DFT results

We ran DFT (PBEsol) on C-site P (P_C) in tetragonal dititanium carbide (space group I4_1/amd) (1-in-8 replacement) and found that its substitution energy is 0.7 eV. We ran r2SCAN meta-GGA on Gd-site Ti (Ti_Gd) in monoclinic gadolinium orthoniobate (space group C2/c) (1-in-4 replacement) (remark: doubtful: it includes the strain energy of another functional's geometry) and found that its substitution energy is 3.4 eV. We ran PET-OMat-S (machine-learned potential) on In substituting for Zn in AuCu2Zn (space group Pmm2) (1 in 8) and found that its substitution energy is 0.5 eV. We ran DFT (PBEsol) on Ag substituting for Pd (12-fold site) in Pd5Al2 (space group C2/c) (1 in 20) and found that its substitution energy is 0.7 eV. We ran r2SCAN+rVV10 on Pb-site In (In_Pb) in cubic Ra2PbTeO6 (space group Fm-3m) (1-in-4 replacement) (remark: doubtful) and found that its substitution energy is 0.2 eV. We ran DFT (PBEsol) on Ca-site Gd (Gd_Ca) in tetragonal Ca2Ru2O7 (space group I4_1/amd) (1-in-8 replacement) and found that its substitution energy is -2.9 eV. When Sn substituting for As (site 2 of 2) in Ti3Ni4As4 (space group I-42m) (1 in 12) is calculated with TM (remark: doubtful: it includes the strain energy of another functional's geometry), the substitution energy is 1.3 eV. We ran r2SCAN meta-GGA on Sn substituting for Ge in Rh3Ge2 (space group P-3m1) (1 in 12) and found that its substitution energy is 0.7 eV. We ran DFT (PBEsol) on F-site Cl (Cl_F) (3-fold site) in rhombohedral LiSr3Be3B3O9F4 (space group R3m) (1-in-8 replacement) and found that its substitution energy is 4.2 eV. When Si-site Sb (Sb_Si) in tetragonal HfRh4Zn2Si (space group P4/mmm) (1-in-4 replacement) is calculated with HSE06 hybrid DFT, the substitution energy is 1.3 eV. When V substituting for Mn in Mn2Fe2Co (space group I4/mmm) (1 in 10) is calculated with PET-OMat-S (machine-learned potential), the substitution energy is -0.6 eV. When In-site Hg (Hg_In) in tetragonal RhCu2In (space group P4/mmm) (1-in-8 replacement) is calculated with r2SCAN meta-GGA, the substitution energy is 0.9 eV. We ran r2SCAN+rVV10 on Zr substituting for Lu in LiLuPdGe (space group F-43m) (1 in 8) (remark: doubtful) and found that its substitution energy is 0.9 eV. We ran DFT (PBEsol) on O-site S (S_O) in rhombohedral Ba2OsBiO6 (space group R-3) (1-in-18 replacement) (remark: not the ground state; doubtful: two programs disagree under PBEsol) and found that its substitution energy is 2.4 eV. We ran r2SCAN meta-GGA on Zn substituting for Mg in LiNbO3-type MgTiO3 (space group R3c) (1 in 8) and found that its substitution energy is 3.0 eV. When a substitutional Pb impurity (Pb_S) in trigonal sulphur (space group P3_221) (1-in-54 replacement) is calculated with DFT (PBEsol), the substitution energy is -0.1 eV. We ran r2SCAN+rVV10 on Ag-site Pt (Pt_Ag) in tetragonal AgCuAsO4 (space group I-4) (1-in-4 replacement) and found that its substitution energy is 1.4 eV. We ran DFT (PBEsol) on Ir-site Pt (Pt_Ir) in cubic MgScIrNi (space group F-43m) (1-in-8 replacement) and found that its substitution energy is -0.8 eV. When Mg-site Be (Be_Mg) (site 1 of 2) in orthorhombic Mg3Pb5S8 (space group Amm2) (1-in-6 replacement) is calculated with PET-OMat-S (machine-learned potential), the substitution energy is 1.6 eV. When In-site Ge (Ge_In) (next to 8 In and 4 Y) in tetragonal YScIn6 (space group P4/mmm) (1-in-24 replacement) is calculated with DFT (PBEsol), the substitution energy is 0.0 eV. We ran r2SCAN meta-GGA on Ir-site Ag (Ag_Ir) in tetragonal Ti2CrIr (space group P4/mmm) (1-in-8 replacement) (remark: doubtful: the cells may be in different spin or electronic states, so their differences needn't come from the stated change) and found that its substitution energy is 1.9 eV. When Ta-site Hf (Hf_Ta) in tetragonal TaNb2Rh3 (space group P4/mmm) (1-in-4 replacement) is calculated with DFT (PBEsol), the substitution energy is -0.2 eV. When O-site S (S_O) (next to 1 Ge and 1 Hf) in trigonal Sr3HfGe2O9 (space group P-3m1) (1-in-27 replacement) is calculated with HSE06 hybrid DFT, the substitution energy is 4.4 eV. We ran r2SCAN meta-GGA on vanadium-site Pt (Pt_V) in layered perovskite Sr2VO4 (1-in-5 replacement) and found that its substitution energy is 6.4 eV. We ran HSE06 hybrid DFT on Ti-site Hf (Hf_Ti) (site 2 of 3) in monoclinic Ti5Ru6Zn (space group C2/m) (1-in-10 replacement) (remark: doubtful: it includes the strain energy of another functional's geometry) and found that its substitution energy is 0.2 eV. We ran r2SCAN-L on W-site Fe (Fe_W) (site 1 of 2) in orthorhombic NbW3Se8 (space group Imm2) (1-in-6 replacement) (remark: doubtful: it includes the strain energy of another functional's geometry) and found that its substitution energy is 0.9 eV. When S-site P (P_S) (site 1 of 4) in orthorhombic ZrTeS4 (space group Pmn2_1) (1-in-16 replacement) is calculated with rev-vdW-DF2, the substitution energy is 2.3 eV. We ran PET-OMat-S (machine-learned potential) on Mo-site W (W_Mo) in tetragonal Ta2MoPd (space group P4/mmm) (1-in-8 replacement) and found that its substitution energy is 0.2 eV. When Si-site Ge (Ge_Si) in tetragonal NbNi9Si2 (space group P4/mmm) (1-in-8 replacement) is calculated with r2SCAN meta-GGA, the substitution energy is 0.7 eV. We ran HSE06 hybrid DFT on Ni-site Co (Co_Ni) (5-fold site) in orthorhombic La2Ni3ZnSi4 (space group C222) (1-in-9 replacement) (remark: doubtful: it includes the strain energy of another functional's geometry) and found that its substitution energy is 0.9 eV. When Bi-site As (As_Bi) in hexagonal Li2Ba2SbBi (space group P-6m2) (1-in-4 replacement) is calculated with DFT (PBEsol), the substitution energy is -0.2 eV. When Ag-site Au (Au_Ag) in 2H-silver aluminum oxide (1-in-8 replacement) is calculated with rev-vdW-DF2 (remark: doubtful: it includes the strain energy of another functional's geometry), the substitution energy is 0.2 eV.